Simulation summary

Task: estimate the HSE result for substitutional Ru on the Ga site (Ru_{Ga}) in tetragonal AlGaSb2 (P-4m2) (ordered alloy).
Answer: zero-phonon transition energy for electron capture by the q = +1 defect 0.69 eV, reorganisation energy λ for electron capture by a centre of charge +1 0.16 eV, ⟨ħω⟩ (e⁻ capture, initial q = +1) 18 meV, lower bound to the Huang-Rhys S factor for electron capture at a centre in charge state +1 8.8, classical barrier for nonradiative electron capture in the +1 charge state 0.44 eV and peak photon energy emitted if electron capture by the +1 charge state is radiative 0.53 eV